Calculated properties

compound & case & theory & remark & result \\
\hline
amorphous multicomponent oxide with In, Ga and Zn cations in a mole ratio of 1:1:4 & O atom (bonded to 1 In and 3 Zn; 3.42 Å from the defect) at interstitial H (charge -1; as a hydroxyl; nearest metals Zn at 2.5 Å, Zn at 2.5 Å, In at 2.7 Å, Zn at 2.7 Å and Zn at 2.8 Å) & LAK on r2SCAN geometries & such values missed their lab check; a learned potential made the glass; metals trap two of the electrons, and in HSE06 such forms are almost never as stable as charge +1; includes a lasting rearrangement of the glass & ¹⁷O quadrupolar coupling constant C_Q -1.39 MHz \\
amorphous multicomponent oxide with In, Ga and Zn cations in a mole ratio of 4:1:1 & O atom (bonded to 2 In and 1 Ga; 3.74 Å from the defect) at an O vacancy (charge 0; the missing O was bonded to 2 In, 1 Ga and 1 Zn; nearest metals Zn at 1.7 Å, Ga at 2.0 Å, In at 2.4 Å, In at 2.6 Å and Ga at 3.2 Å) & r2SCAN meta-GGA & such values missed their lab check; a learned potential made the glass & ¹⁷O quadrupolar coupling constant C_Q 3.54 MHz; electric-field-gradient (EFG) asymmetry η 0.41 \\
amorphous InGaO_x (In/Ga = 2/1) & O atom (bonded to 3 In at 2.06 to 2.08 Å), melt-quench model no. 7, without defects & r2SCAN meta-GGA & such values missed their lab check; a learned potential made the glass & ¹⁷O quadrupolar coupling constant C_Q 5.70 MHz; electric-field-gradient (EFG) asymmetry η 0.27 \\
amorphous GaZnO_x (Ga/Zn = 1/1) & O atom (bonded to 2 Ga and 1 Zn; 2.93 Å from the defect) at an O vacancy holding one H (charge +1; as H on metal; the missing O was bonded to 1 Ga and 3 Zn; nearest metals Zn at 2.0 Å, Zn at 2.0 Å, Ga at 2.1 Å, Zn at 2.1 Å and Ga at 3.2 Å) & LAK on r2SCAN geometries & such values missed their lab check; a learned potential made the glass & ¹⁷O quadrupolar coupling constant C_Q 4.23 MHz \\
amorphous InGaO_x (In/Ga = 1/5) & O atom (bonded to 1 In and 3 Ga; 3.08 Å from the defect) at interstitial H (charge +1; as a hydroxyl; nearest metals Ga at 2.5 Å, In at 2.6 Å, Ga at 2.6 Å, Ga at 2.7 Å and In at 2.8 Å) & LAK on r2SCAN geometries & such values missed their lab check; a learned potential made the glass & ¹⁷O quadrupolar coupling constant C_Q 2.93 MHz \\
amorphous multicomponent oxide with In, Ga and Zn cations in a mole ratio of 5:1:3 & O atom (bonded to 1 In, 1 Ga and 2 Zn at 1.93 to 2.27 Å), melt-quench model no. 5, without defects & r2SCAN meta-GGA & such values missed their lab check; a learned potential made the glass & ¹⁷O quadrupolar coupling constant C_Q 2.18 MHz; electric-field-gradient (EFG) asymmetry η 0.57 \\
amorphous multicomponent oxide with In, Ga and Zn cations in a mole ratio of 1:4:1 & O atom (bonded to 1 In and 2 Ga at 1.86 to 2.11 Å), melt-quench model no. 7, without defects & r2SCAN meta-GGA & such values missed their lab check; a learned potential made the glass & ¹⁷O quadrupolar coupling constant C_Q 5.59 MHz; electric-field-gradient (EFG) asymmetry η 0.24 \\
amorphous InZnO_x (In/Zn = 5/1) & O atom (bonded to 4 In; 3.39 Å from the defect) at interstitial H (charge -1; as H on metal; nearest metals In at 1.8 Å, In at 1.9 Å, Zn at 2.2 Å, Zn at 3.5 Å and In at 3.5 Å) & r2SCAN meta-GGA & such values missed their lab check; a learned potential made the glass; usually not the lowest form at this charge; the sign means little, as η is near 1 & ¹⁷O quadrupolar coupling constant C_Q 2.26 MHz; electric-field-gradient (EFG) asymmetry η 0.95 \\
amorphous In-Ga oxide (In:Ga = 1:2) & O atom (bonded to 2 In and 1 Ga; 1.59 Å from the defect) at interstitial H (charge +1; as a hydroxyl; nearest metals Ga at 2.4 Å, Ga at 2.5 Å, In at 2.6 Å, Ga at 2.9 Å and In at 3.3 Å) & HSE06 on r2SCAN geometries & such values missed their lab check; a learned potential made the glass; includes a lasting rearrangement of the glass & ¹⁷O quadrupolar coupling constant C_Q -3.89 MHz \\
glassy InGaZnO$_4$ & O atom (bonded to 2 Ga and 1 Zn; 3.12 Å from the defect) at an O vacancy with one H 2.2 Å away (charge -1; as H on metal; the missing O was bonded to 1 Ga and 2 Zn; the metals nearest to the vacant site are Zn at 1.6 Å, Ga at 1.7 Å, Zn at 1.7 Å, Zn at 2.7 Å and Zn at 3.3 Å) & r2SCAN meta-GGA & such values missed their lab check; a learned potential made the glass; it may ionize in a larger cell; metals trap two of the electrons, and in HSE06 such forms are almost never as stable as charge +1 & ¹⁷O quadrupolar coupling constant C_Q 4.52 MHz; electric-field-gradient (EFG) asymmetry η 0.55 \\
amorphous In2O3 & O atom (bonded to 4 In at 2.13 to 2.32 Å), defect-free, quenched sample 5 & r2SCAN meta-GGA & such values missed their lab check; a learned potential made the glass & ¹⁷O quadrupolar coupling constant C_Q -2.51 MHz; electric-field-gradient (EFG) asymmetry η 0.52 \\
amorphous In-Zn oxide (In:Zn = 1:1) & O atom (bonded to 2 In and 2 Zn; 2.84 Å from the defect) at an O vacancy with one H 2.2 Å away (charge -1; as H on metal; the missing O was bonded to 2 In and 1 Zn; the metals nearest to the vacant site are Zn at 1.7 Å, In at 1.7 Å, In at 1.9 Å, Zn at 3.1 Å and Zn at 3.5 Å) & r2SCAN meta-GGA & such values missed their lab check; a learned potential made the glass; it may ionize in a larger cell; metals trap two of the electrons, and in HSE06 such forms are almost never as stable as charge +1 & ¹⁷O quadrupolar coupling constant C_Q 1.47 MHz; electric-field-gradient (EFG) asymmetry η 0.50 \\
amorphous In-Zn oxide (In:Zn = 2:1) & O atom (bonded to 3 In; 2.56 Å from the defect) at an O vacancy holding two H (charge +2; as one H on metal and a hydroxyl; the missing O was bonded to 4 In; nearest metals In at 1.9 Å, In at 2.0 Å, In at 2.4 Å, In at 2.6 Å and In at 3.3 Å) & HSE06 on r2SCAN geometries & such values missed their lab check; a learned potential made the glass; includes a lasting rearrangement of the glass & ¹⁷O quadrupolar coupling constant C_Q 4.91 MHz \\
amorphous In-Ga-Zn oxide (In:Ga:Zn = 3:2:1) & O atom (bonded to 2 Ga and 1 Zn; 3.32 Å from the defect) at interstitial H (charge +1; as a hydroxyl; nearest metals Ga at 2.4 Å, Ga at 2.6 Å, Ga at 2.6 Å, In at 2.6 Å and In at 2.9 Å) & HSE06 on r2SCAN geometries & such values missed their lab check; a learned potential made the glass; the sign means little, as η is near 1 & ¹⁷O quadrupolar coupling constant C_Q 5.05 MHz \\
amorphous multicomponent oxide with In, Ga and Zn cations in a mole ratio of 1:2:1 & O atom (bonded to 3 Ga; 2.94 Å from the defect) at an O vacancy with one H 2.4 Å away (charge -1; as H on metal; the missing O was bonded to 3 Ga; the metals nearest to the vacant site are Ga at 1.4 Å, Zn at 2.0 Å, Ga at 2.3 Å, Zn at 3.0 Å and Ga at 3.2 Å) & HSE06 on r2SCAN geometries & such values missed their lab check; a learned potential made the glass; metals trap two of the electrons, and in HSE06 such forms are almost never as stable as charge +1 & ¹⁷O quadrupolar coupling constant C_Q 5.70 MHz \\
amorphous Ga-Zn oxide (Ga:Zn = 1:2) & O atom (bonded to 1 Ga and 2 Zn; 3.36 Å from the defect) at interstitial H (charge -1; as a hydroxyl; nearest metals Zn at 2.4 Å, Zn at 2.4 Å, Zn at 2.4 Å, Zn at 2.7 Å and Ga at 2.9 Å) & LAK on r2SCAN geometries & such values missed their lab check; a learned potential made the glass; it may ionize in a larger cell; metals trap two of the electrons, and in HSE06 such forms are almost never as stable as charge +1; includes a lasting rearrangement of the glass & ¹⁷O quadrupolar coupling constant C_Q 4.61 MHz \\
amorphous In-Zn oxide (In:Zn = 1:2) & O atom (bonded to 2 In and 2 Zn; 3.01 Å from the defect) at an O vacancy holding two H (charge 0; as two H on metals; the missing O was bonded to 2 In and 2 Zn; nearest metals In at 2.1 Å, Zn at 2.2 Å, Zn at 2.4 Å, In at 2.8 Å and Zn at 3.0 Å) & HSE06 on r2SCAN geometries & such values missed their lab check; a learned potential made the glass; includes a lasting rearrangement of the glass & ¹⁷O quadrupolar coupling constant C_Q 1.14 MHz \\
amorphous Ga-Zn oxide (Ga:Zn = 2:1) & O atom (bonded to 2 Ga and 1 Zn; 2.80 Å from the defect) at interstitial H (charge -1; as a hydroxyl; nearest metals Ga at 2.4 Å, Zn at 2.5 Å, Ga at 2.7 Å, Zn at 2.8 Å and Ga at 2.9 Å) & HSE06 on r2SCAN geometries & such values missed their lab check; a learned potential made the glass; metals trap two of the electrons; includes a lasting rearrangement of the glass & ¹⁷O quadrupolar coupling constant C_Q 4.85 MHz \\
amorphous multicomponent oxide with In, Ga and Zn cations in a mole ratio of 2:1:3 & O atom (bonded to 2 In and 2 Zn; 3.07 Å from the defect) at interstitial H (charge -1; as a hydroxyl; nearest metals In at 2.5 Å, In at 2.5 Å, Zn at 2.9 Å, In at 2.9 Å and Zn at 3.0 Å) & HSE06 on r2SCAN geometries & such values missed their lab check; a learned potential made the glass; metals trap two of the electrons, and in HSE06 such forms are almost never as stable as charge +1; includes a lasting rearrangement of the glass & ¹⁷O quadrupolar coupling constant C_Q -2.78 MHz \\
amorphous multicomponent oxide with In, Ga and Zn cations in a mole ratio of 10:1:1 & O atom (neighbours In at 2.08 Å (which has 3 O), In at 2.12 Å (5 O), In at 2.26 Å (5 O), In at 2.52 Å (6 O); 2.87 Å from the defect) at an O vacancy (charge 0; the missing O was bonded to 4 In; nearest metals In at 1.4 Å, In at 2.1 Å, In at 2.2 Å, In at 2.5 Å and In at 3.8 Å) & r2SCAN meta-GGA & such values missed their lab check; a learned potential made the glass; it may ionize in a larger cell; the sign means little, as η is near 1 & ¹⁷O quadrupolar coupling constant C_Q 2.69 MHz; electric-field-gradient (EFG) asymmetry η 0.96 \\
amorphous InGaO_x (In/Ga = 3/1) & O atom (bonded to 2 In and 2 Ga; 2.47 Å from the defect) at an O vacancy holding two H (charge 0; as two H on metals; the missing O was bonded to 3 In and 1 Ga; nearest metals Ga at 2.1 Å, In at 2.2 Å, In at 2.2 Å, In at 2.3 Å and In at 3.6 Å) & LAK on r2SCAN geometries & such values missed their lab check; a learned potential made the glass & ¹⁷O quadrupolar coupling constant C_Q -3.18 MHz \\
amorphous multicomponent oxide with In, Ga and Zn cations in a mole ratio of 2:3:1 & O atom (of a hydroxyl; neighbours Ga at 2.18 Å (which has 5 O), In at 2.21 Å (6 O), In at 2.45 Å (4 O); H at 0.971 Å; 0.97 Å from the defect) at interstitial H (charge -1; as a hydroxyl; nearest metals Ga at 2.5 Å, In at 2.7 Å, Ga at 2.9 Å, In at 2.9 Å and Ga at 3.1 Å) & LAK on r2SCAN geometries & such values missed their lab check; a learned potential made the glass; metals trap two of the electrons, and in HSE06 such forms are almost never as stable as charge +1 & ¹⁷O quadrupolar coupling constant C_Q -6.69 MHz; electric-field-gradient (EFG) asymmetry η 0.10 \\
amorphous GaZnO_x (Ga/Zn = 1/5) & O atom (bonded to 1 Ga and 3 Zn; 2.14 Å from the defect) at interstitial H (charge -1; as a hydroxyl; nearest metals Zn at 2.4 Å, Zn at 2.4 Å, Zn at 2.5 Å, Ga at 2.6 Å and Zn at 2.8 Å) & r2SCAN meta-GGA & such values missed their lab check; a learned potential made the glass; metals trap two of the electrons, and in HSE06 such forms are almost never as stable as charge +1 & ¹⁷O quadrupolar coupling constant C_Q 2.58 MHz; electric-field-gradient (EFG) asymmetry η 0.27 \\
amorphous multicomponent oxide with In, Ga and Zn cations in a mole ratio of 2:1:2 & O atom (bonded to 3 In and 1 Zn at 1.94 to 2.28 Å), melt-quench model no. 6, without defects & HSE06 on r2SCAN geometries & such values missed their lab check; a learned potential made the glass & ¹⁷O quadrupolar coupling constant C_Q -2.34 MHz \\